## perovskite BaTiO3:C (1 C_Ti per 8 f.u.), equilibrium R3m lattice, pseudocubic axes a, b, c from shortest to longest
PBEsol on r²SCAN+rVV10 geometries results
remark: not checked against measurements; functionals give different forms of the perovskite cell
average Born effective charge of C along the a axis: 2.57 e
mean carbon dynamical effective charge along the b axis: 2.57 e
mean C Born charge Z* parallel to the c axis: 2.57 e
average Born effective charge of O along the a axis: -2.70 e
mean oxygen dynamical effective charge along the b axis: -2.70 e
mean O Born charge Z* parallel to the c axis: -2.70 e